Computed values

Calculations on the Lu–Sc complex (LuHf–ScHf) in monoclinic hafnium(IV) oxide in P21/c, monoclinic (lowest-energy configuration for each charge state) with HSE06 (remark: the pair may not be bound; its two charges lie on unlike sites or axes; not checked against measurements) yield a transition level above valence band (0/-2) of 0.97 eV, a pressure coefficient of the transition level's height above the valence band (0/-2) of -3 meV/GPa and a pressure coefficient of the transition level's depth below the conduction band (0/-2) of 3 meV/GPa.

With r²SCAN, we obtain for Hf on Al's site next to N on O's site in θ-Al2O3 in C2/m (in its lowest form at each charge) (remark: not checked against measurements) a transition level above valence band (-1/-2) of 5.51 eV, a pressure coefficient of the transition level's height above the valence band (-1/-2) of 14 meV/GPa and a pressure coefficient of the transition level's depth below the conduction band (-1/-2) of 31 meV/GPa.

With HSE06, we obtain for the F–Ti complex (FO–TiZr) in monoclinic zirconium(IV) oxide in P21/c, monoclinic (lowest-energy configuration for each charge state) (remark: not checked against measurements) a transition level above valence band (+1/0) of 3.43 eV, a pressure coefficient of the transition level's height above the valence band (+1/0) of 11 meV/GPa and a pressure coefficient of the transition level's depth below the conduction band (+1/0) of -15 meV/GPa.

With HSE06, we obtain for the Ga–vacancy complex (GaHf–VO) in hafnium zirconate in Pc, monoclinic (O site, CN = 2 Hf + 1 Zr, ⟨d⟩ = 2.11 Å, M = 0 μB (q = -1) and 1 μB (q = -2)) a transition level above valence band (-1/-2) of 5.12 eV and a transition level below conduction band (-1/-2) of 0.50 eV.

With DD-RSH-CAM, we obtain for Bi replacing Se (BiSe) in cristobalite-like germanium(IV) selenide in I-42d, tetragonal (remark: spin-orbit coupling matters here, and is left out; a charge may not be stable; this method missed its lab check) a transition level above valence band (+3/+1) of 0.22 eV and a transition level below conduction band (+3/+1) of 2.63 eV.

Calculations on Te replacing O (TeO) in bixbyite diindium trioxide (net magnetization 0 μB (q = +6), 1 μB (q = +5), metastable geometry for q = +6) with HSE06 (remark: it has rearranged away from the named sites; a lower state was found; one charge is never the lowest (negative U); an unsure charge correction) yield a transition level above valence band (+6/+5) of 1.37 eV and a transition level below conduction band (+6/+5) of 1.23 eV.

With r²SCAN, we obtain for the Ga–Sn complex (GaSi–SnSi) in low quartz (silicon(IV) oxide) (lowest-energy configuration for each charge state) (remark: the pair may not be bound; not checked against measurements) a transition level above valence band (0/-1) of 0.88 eV, a pressure coefficient of the transition level's height above the valence band (0/-1) of 38 meV/GPa and a pressure coefficient of the transition level's depth below the conduction band (0/-1) of 55 meV/GPa.

With r2SCAN+rVV10 with HSE06 band edges, we obtain for an Al interstitial defect (Al(i)) in CdMg3Te4 in P-43m, cubic (alloy with an ordered atomic arrangement) (remark: a lower state may be missing; spin-orbit coupling matters here, and is left out; a charge may not be stable; the host's gap may be too narrow) a transition level above valence band (0/-1) of 2.50 eV and a transition level below conduction band (0/-1) of 0.25 eV.